Measurements on ZrO2 (phase not stated) find an electron affinity of 2.4 eV. At the DFT (PBE) level, the (100) surface of ZrO2 (P42/nmc) (3.6 Å film) shows an E_vac − E_CBM of 2.65 eV.